* Sr<sub>3</sub>In<sub>4</sub>Ga<sub>2</sub> intermetallic in #12: r2SCAN+SOC DOS within ~0.2 eV of E<sub>F</sub> 0.347 states/eV per atom
* Sb3Te2Se2 in C2/m, (110) surface, 12.2 Å film: HISS DOS within ~0.2 eV of E<sub>F</sub> 0.208 states/eV per atom
* AlB2-type CrB<sub>2</sub>(10-11) in #191, 9.6 Å thick: GGA-PBEsol DOS within ~0.2 eV of E<sub>F</sub> 0.482 states/eV per atom, max. atomic spin moment m<sub>s</sub> 0.000 μB
* NbMoS<sub>2</sub>Se<sub>2</sub> in #12, 2D sheet, layer count 2: MS1 DOS within ~0.2 eV of E<sub>F</sub> 0.480 states/eV per atom
* L21 GdAu<sub>2</sub>In(110), 7.3 Å thick: r²SCAN DOS within ~0.2 eV of E<sub>F</sub> 0.536 states/eV per atom, spin polarisation in the vicinity of the Fermi level -7.52 %, max. atomic spin moment m<sub>s</sub> 6.860 μB
* PdAu<sub>3</sub> intermetallic in #194, (0001) slab, 9.4 Å thick: AM05 (remark: doubtful) DOS within ~0.2 eV of E<sub>F</sub> 0.366 states/eV per atom
* RuIr<sub>8</sub> intermetallic, (110)-oriented slab, ≈12-Å-thick layer, film plane {100} in the underlying cubic frame, outermost Ir exchanged for Co: r²SCAN DOS within ~0.2 eV of E<sub>F</sub> 0.903 states/eV per atom, spin polarisation in the vicinity of the Fermi level -3.41 %, max. atomic spin moment m<sub>s</sub> 2.188 μB
* PtAg<sub>8</sub> intermetallic in #139, (001) slab, 6.0 Å thick: GGA-PBEsol (remark: doubtful) DOS within ~0.2 eV of E<sub>F</sub> 0.340 states/eV per atom
* Ti<sub>2</sub>InN (titanium indium nitride) in #194, (11-20) slab, 6.1 Å thick: r²SCAN DOS within ~0.2 eV of E<sub>F</sub> 0.558 states/eV per atom
* MgRhCuSn intermetallic in #216, (110) slab, 11.1 Å thick: DFT-LDA DOS within ~0.2 eV of E<sub>F</sub> 0.446 states/eV per atom
* YHf<sub>2</sub>Zr<sub>3</sub>N<sub>6</sub> (yttrium hafnium zirconium nitride) in #12, (100) slab, 13.7 Å thick: GGA-PBEsol DOS within ~0.2 eV of E<sub>F</sub> 0.269 states/eV per atom
* CaNbO3 in Pnma, (001) surface, 8.2 Å film: r2SCAN+D3(BJ) DOS within ~0.2 eV of E<sub>F</sub> 0.355 states/eV per atom
* BaIr<sub>2</sub>GaSn intermetallic in #129: vdW-DF3-opt1 DOS within ~0.2 eV of E<sub>F</sub> 0.435 states/eV per atom
* MnAu2Zn, (110) film, about 9 Å thick, with Pd for the outermost Au: HSE DOS within ~0.2 eV of E<sub>F</sub> 0.337 states/eV per atom, spin polarisation in the vicinity of the Fermi level -15.35 %, max. atomic spin moment m<sub>s</sub> 4.576 μB
* BaZn<sub>2</sub>AlSn intermetallic in #107, (100) slab, 6.9 Å thick: HSE DOS within ~0.2 eV of E<sub>F</sub> 0.360 states/eV per atom
* Co<sub>2</sub>Ga<sub>2</sub>Ge (cobalt gallium germanide) in #164, (10-10) slab, 6.8 Å thick: WC DOS within ~0.2 eV of E<sub>F</sub> 0.802 states/eV per atom
* VCo<sub>3</sub> intermetallic, (0001)-oriented slab, slab thickness of about 14 Å: optB88-vdW (remark: doubtful) DOS within ~0.2 eV of E<sub>F</sub> 1.082 states/eV per atom, spin polarisation in the vicinity of the Fermi level -18.86 %, max. atomic spin moment m<sub>s</sub> 1.018 μB
* LaPt2Ge in Cmcm, (001) surface, 12.5 Å film: SCAN+rVV10 DOS within ~0.2 eV of E<sub>F</sub> 0.432 states/eV per atom
* AuSn in Pnma, (100) surface, 4.3 Å film: TM DOS within ~0.2 eV of E<sub>F</sub> 0.506 states/eV per atom
* Sr2Pd in I4/mcm, (101) surface, 10.1 Å film: r2SCAN+SOC DOS within ~0.2 eV of E<sub>F</sub> 0.599 states/eV per atom
* Mg<sub>2</sub>Pd<sub>3</sub>Sn intermetallic in #164, (11-20) slab, 11.3 Å thick: r²SCAN DOS within ~0.2 eV of E<sub>F</sub> 0.384 states/eV per atom
* PtCu<sub>3</sub> intermetallic in #194, (0001) slab, 10.6 Å thick: DFT-LDA (remark: doubtful) DOS within ~0.2 eV of E<sub>F</sub> 0.423 states/eV per atom
* Hf4InSn in P4/mcc, (101) surface, 6.5 Å film: HSEsol DOS within ~0.2 eV of E<sub>F</sub> 0.656 states/eV per atom
* α-Sr<sub>2</sub>VO<sub>4</sub>(100), 7.6 Å thick: r2SCAN+rVV10 DOS within ~0.2 eV of E<sub>F</sub> 0.154 states/eV per atom, spin polarisation in the vicinity of the Fermi level 100 %, max. atomic spin moment m<sub>s</sub> 1.155 μB
* Ta<sub>4</sub>Co<sub>5</sub> intermetallic in #139, (100) slab, 8.0 Å thick: GGA-PBEsol DOS within ~0.2 eV of E<sub>F</sub> 1.006 states/eV per atom
* Hf<sub>2</sub>NbTe<sub>2</sub> (hafnium niobium telluride) in #139, 2D sheet, layer count 2: rev-vdW-DF2 (remark: doubtful) DOS within ~0.2 eV of E<sub>F</sub> 0.521 states/eV per atom
* SrTl<sub>3</sub> intermetallic, (111)-oriented slab, approx. thickness 8 Å, Ba instead of the outermost Sr: HSEsol (remark: doubtful: the k-mesh, or the interpolation on it, may be too coarse) DOS within ~0.2 eV of E<sub>F</sub> 0.547 states/eV per atom
* V<sub>5</sub>CoPt<sub>4</sub> intermetallic in #123, (110) slab, 5.6 Å thick: GGA-PBEsol DOS within ~0.2 eV of E<sub>F</sub> 1.138 states/eV per atom
* YMnPdSi<sub>2</sub> (yttrium manganese palladium silicide), (100)-oriented slab, slab thickness of about 8 Å: DFT-LDA DOS within ~0.2 eV of E<sub>F</sub> 0.988 states/eV per atom, spin polarisation in the vicinity of the Fermi level -27.31 %, max. atomic spin moment m<sub>s</sub> 3.000 μB
* Nb<sub>2</sub>WSi<sub>2</sub> (niobium tungsten silicide) in #127: r²SCAN DOS within ~0.2 eV of E<sub>F</sub> 0.518 states/eV per atom
* VHf2NbC4 in C2/m, (010) surface, 4.7 Å film: GGA-PBEsol DOS within ~0.2 eV of E<sub>F</sub> 0.533 states/eV per atom
* LaZn<sub>2</sub>As<sub>2</sub> (lanthanum zinc arsenide) in #164: vdW-DF2 DOS within ~0.2 eV of E<sub>F</sub> 0.403 states/eV per atom